| Compound | Space group | Case | Theory | Remark | Result | observed |
|---|---|---|---|---|---|---|
| orthorhombic CuSbTe2 | Pmn2_1, No. 31 | - | PBE+D3(BJ) | - | density of states within about 0.2 eV of the Fermi level 0.549 states/eV per atom | - |
| cubic TiN | Fm-3m, No. 225 | in the HfN lattice | DFT (LDA) | - | density of states within about 0.2 eV of the Fermi level 0.522 states/eV per atom; mean Fermi velocity 5.983 10⁵ m/s; shear modulus (Hill average) 111.8 GPa; Young's modulus (Hill average) 255.4 GPa; elastic constant C11 224.9 GPa; elastic constant C12 65.97 GPa | unstrained TiN (Fm-3m): shear modulus = 210 GPa (polycrystal, 298 K), Young's modulus = 350 GPa; unstrained TiN (cubic, Fm-3m): C11 = 625 GPa, C12 = 165 GPa |
| orthorhombic Ba3Al2Si2 | Immm, No. 71 | biaxial ε∥ = +1%, (001) plane | DFT-r2SCAN | - | density of states within about 0.2 eV of the Fermi level 0.381 states/eV per atom; energy relative to the unstrained cell 1.371 meV/atom; mean in-plane stress, positive in tension 0.784 GPa | - |
| AuCu2 | Fd-3m | - | DFT-PBE | - | density of states within about 0.2 eV of the Fermi level 0.335 states/eV per atom | - |
| cubic In | Pm-3m, No. 221 | - | DFT-PBEsol | - | density of states within about 0.2 eV of the Fermi level 0.524 states/eV per atom; mean Fermi velocity 13.56 10⁵ m/s; elastic constant C11 96.30 GPa; elastic constant C12 14.02 GPa; elastic constant C44 -5.91 GPa | - |
| dhcp Ag | - | relaxed from P63/mmc | PBE+D3(BJ) | - | density of states within about 0.2 eV of the Fermi level 0.267 states/eV per atom | - |
| orthorhombic TaGeSi | Fdd2, No. 43 | - | DFT-PBEsol | - | density of states within about 0.2 eV of the Fermi level 0.343 states/eV per atom | - |
| tetragonal SnSi2CGe2 | I-4m2, No. 119 | +1.6% equibiaxial strain in (001), other strain components zero | DFT-PBEsol | doubtful | density of states within about 0.2 eV of the Fermi level 0.303 states/eV per atom; energy relative to the unstrained cell 4.579 meV/atom | - |
| rhombohedral AlCu | R-3m, No. 166 | +1.5% [0001] uniaxial strain, lateral dimensions fixed | AM05 | - | density of states within about 0.2 eV of the Fermi level 0.331 states/eV per atom; mean Fermi velocity 9.249 10⁵ m/s | - |
| tetragonal MoAs2 | I4/mmm, No. 139 | - | vdW-DF-C09 | - | density of states within about 0.2 eV of the Fermi level 0.701 states/eV per atom | - |
| LaAgAl3 | I4mm | - | rev-vdW-DF2 | - | density of states within about 0.2 eV of the Fermi level 0.280 states/eV per atom | - |
| cubic VO | Pm-3m, No. 221 | in the NbO lattice | WC | - | density of states within about 0.2 eV of the Fermi level 0.768 states/eV per atom; spin polarisation near the Fermi level 29.76 %; largest spin moment on one atom 0.178 μB | - |
| hexagonal ordered W0.5Mo0.5N | P6_3/mmc, No. 194 | ε_[0001] = +1.5%, uniaxial | DFT-PBE | - | density of states within about 0.2 eV of the Fermi level 0.376 states/eV per atom | - |
| Pt3PdSi4 | Pm | +2.4% biaxial strain in the (100) plane | DFT-PBEsol | - | density of states within about 0.2 eV of the Fermi level 0.258 states/eV per atom; energy relative to the unstrained cell 15.25 meV/atom; mean in-plane stress, positive in tension 6.623 GPa | - |
| cubic Fe | Im-3m, No. 229 | - | DFT-PBE | - | density of states within about 0.2 eV of the Fermi level 0.958 states/eV per atom; mean Fermi velocity 3.945 10⁵ m/s; spin polarisation near the Fermi level 47.57 %; largest spin moment on one atom 2.224 μB | ordered moment = 2.18 μB (for Fe, spin moment, 3d plus 4s, neutron diffraction) |
| Pb2HfRuO6 | P4/mmm | at 6 GPa | DFT-PBE | - | density of states within about 0.2 eV of the Fermi level 0.322 states/eV per atom; spin polarisation near the Fermi level -14.95 %; largest spin moment on one atom 0.852 μB | - |
| monoclinic RuRhCo2 | Cm, No. 8 | biaxial ε∥ = +2%, (010) plane | DFT-PBEsol | - | density of states within about 0.2 eV of the Fermi level 1.346 states/eV per atom; mean Fermi velocity 2.672 10⁵ m/s; spin polarisation near the Fermi level -1.64 %; largest spin moment on one atom 1.497 μB | - |
| rhombohedral TiCuW2 | R3m, No. 160 | - | SCAN | - | density of states within about 0.2 eV of the Fermi level 1.024 states/eV per atom | - |
| trigonal V3Co2NiSi3 | P3m1, No. 156 | ε_[1-100] = +1.6%, uniaxial | DFT-PBEsol | - | density of states within about 0.2 eV of the Fermi level 0.525 states/eV per atom; spin polarisation near the Fermi level 24.73 %; largest spin moment on one atom 0.444 μB | - |
| WC-type NbN | - | 2.5 GPa | DFT-PBEsol | - | density of states within about 0.2 eV of the Fermi level 0.117 states/eV per atom | - |
| orthorhombic InAuAl2P4 | Pmm2, No. 25 | -2.4% [010] uniaxial strain, lateral dimensions fixed | DFT-PBE | - | density of states within about 0.2 eV of the Fermi level 0.306 states/eV per atom | - |
| hexagonal NiTaSe2Te2 | P-6m2, No. 187 | - | DFT (LDA) | - | density of states within about 0.2 eV of the Fermi level 0.607 states/eV per atom | - |
| tetragonal BaAl2PbO6 | P4/mmm, No. 123 | - | r²SCAN+rVV10 | - | density of states within about 0.2 eV of the Fermi level 0.486 states/eV per atom | - |
| rhombohedral Sn2PbSi | R3m, No. 160 | - | DFT-PBE | - | density of states within about 0.2 eV of the Fermi level 0.178 states/eV per atom; mean Fermi velocity 5.762 10⁵ m/s | - |